formula & symmetry & system & functional & remark & result \\
\hline
cubic ZnAu₂Sn & Fm3̄m & - & mBEEF & - & density of electronic states g(E) within roughly 0.2 eV on either side of the Fermi level 0.366 states/eV per atom; average Fermi velocity 11.56 10⁵ m/s \\
cubic PdAu₂In & Fm3̄m & - & r2SCAN & - & density of electronic states g(E) within roughly 0.2 eV on either side of the Fermi level 0.317 states/eV per atom; average Fermi velocity 12.07 10⁵ m/s; structural energy difference relative to the P4/mmm form 57.61 meV/atom \\
cubic BaOsO₃ & - & - & LDA & - & density of electronic states g(E) within roughly 0.2 eV on either side of the Fermi level 0.795 states/eV per atom \\
Sc2SbTe & R3m & - & r2SCAN & - & density of electronic states g(E) within roughly 0.2 eV on either side of the Fermi level 0.684 states/eV per atom; average Fermi velocity 2.890 10⁵ m/s; direction-averaged ωp 2.781 eV; free-carrier plasma energy in the ab plane 3.176 eV; ħω_p,c 1.742 eV; bulk resistivity × MFP, directional mean 20.64 10⁻¹⁶ Ω m² \\
α-VIr & Cmmm & - & r2SCAN & - & density of electronic states g(E) within roughly 0.2 eV on either side of the Fermi level 0.504 states/eV per atom; average Fermi velocity 3.123 10⁵ m/s \\
orthorhombic CrNi₂ & Immm & cell parameters taken from MoNi₂ & LDA & - & density of electronic states g(E) within roughly 0.2 eV on either side of the Fermi level 1.030 states/eV per atom; average Fermi velocity 2.587 10⁵ m/s \\
Bi3Sb2Se & P-3m1 & - & WC & - & density of electronic states g(E) within roughly 0.2 eV on either side of the Fermi level 0.642 states/eV per atom \\
tetragonal IrRh₃ & P4/mmm & - & MS2 & - & density of electronic states g(E) within roughly 0.2 eV on either side of the Fermi level 1.111 states/eV per atom; average Fermi velocity 5.144 10⁵ m/s \\
Hf2CS & R3m & - & HSE06 & doubtful: the average over energy may be far from the value at the Fermi level itself, and can even change the other way & density of electronic states g(E) within roughly 0.2 eV on either side of the Fermi level 0.086 states/eV per atom \\
trigonal TaV₂S₅Se & P3m1 & - & HSE06+D3(BJ) & doubtful: the cells may be in different spin or electronic states, so their differences needn't come from the stated change & density of electronic states g(E) within roughly 0.2 eV on either side of the Fermi level 0.129 states/eV per atom \\
hexagonal BaAg₅ & P6/mmm & - & r2SCAN & - & density of electronic states g(E) within roughly 0.2 eV on either side of the Fermi level 0.511 states/eV per atom; direction-averaged ωp 5.186 eV; free-carrier plasma energy in the ab plane 3.889 eV; ħω_p,c 7.103 eV; bulk resistivity × MFP, directional mean 14.79 10⁻¹⁶ Ω m²; basal-plane ρλ 22.84 10⁻¹⁶ Ω m² \\
triclinic PtAl₇ & P1̄ & - & LDA & - & density of electronic states g(E) within roughly 0.2 eV on either side of the Fermi level 0.332 states/eV per atom \\
tetragonal CaNiAgSi₂ & I4̄m2 & - & HSE06 & - & density of electronic states g(E) within roughly 0.2 eV on either side of the Fermi level 0.373 states/eV per atom; isotropic shear modulus μ (Hill approximation) 43.48 GPa; Young's modulus E in the Hill approximation 113.7 GPa; stiffness matrix element C11 156.5 GPa; stiffness matrix element C12 46.52 GPa; stiffness matrix element C13 80.38 GPa \\
tetragonal BaSr₂Mg & P4/mmm & cell parameters taken from BaSr₂Zn & BLYP & - & density of electronic states g(E) within roughly 0.2 eV on either side of the Fermi level 1.317 states/eV per atom; average Fermi velocity 2.642 10⁵ m/s \\
cubic Pt₆CuSb & Fm3̄m & - & optB88-vdW & doubtful: the average over energy may be far from the value at the Fermi level itself, and can even change the other way & density of electronic states g(E) within roughly 0.2 eV on either side of the Fermi level 0.741 states/eV per atom \\
Pd5Sn & C2/m & +3% biaxial strain in the (010) plane & AM05 & - & density of electronic states g(E) within roughly 0.2 eV on either side of the Fermi level 0.759 states/eV per atom \\
tetragonal Al₄Si & I4/m & - & LDA & - & density of electronic states g(E) within roughly 0.2 eV on either side of the Fermi level 0.392 states/eV per atom \\
tetragonal TiRuCN & I4̄m2 & - & SCAN & - & density of electronic states g(E) within roughly 0.2 eV on either side of the Fermi level 0.641 states/eV per atom \\
tetragonal NbWV₂Ge₂ & P4mm & - & r2SCAN & - & density of electronic states g(E) within roughly 0.2 eV on either side of the Fermi level 0.671 states/eV per atom \\
Zr2Si2TeSe & P4mm & - & r2SCAN & - & density of electronic states g(E) within roughly 0.2 eV on either side of the Fermi level 0.132 states/eV per atom; isotropic shear modulus μ (Hill approximation) 48.75 GPa; Young's modulus E in the Hill approximation 112.8 GPa; stiffness matrix element C11 211.0 GPa; stiffness matrix element C12 42.82 GPa; stiffness matrix element C13 32.28 GPa \\
monoclinic ordered In₀.₂₅Ga₀.₇₅P₀.₂₅Sb₀.₇₅ & Cm & - & LDA & - & density of electronic states g(E) within roughly 0.2 eV on either side of the Fermi level 0.383 states/eV per atom \\
AgInSe2 & R-3m & -1.5% biaxial strain in the (11-20) plane & PBEsol & - & density of electronic states g(E) within roughly 0.2 eV on either side of the Fermi level 0.359 states/eV per atom; average Fermi velocity 4.803 10⁵ m/s; strain energy 3.222 meV/atom; average in-plane stress (tensile positive) -1.688 GPa \\
hexagonal TaRh₃ & P6₃/mmc & - & r²SCAN+rVV10 & - & density of electronic states g(E) within roughly 0.2 eV on either side of the Fermi level 0.638 states/eV per atom \\
ε-Cu₃Sn & Pmmn & -1.2% isotropic strain within the (010) plane & PBEsol & - & density of electronic states g(E) within roughly 0.2 eV on either side of the Fermi level 0.259 states/eV per atom; strain energy 2.005 meV/atom; average in-plane stress (tensile positive) -1.979 GPa \\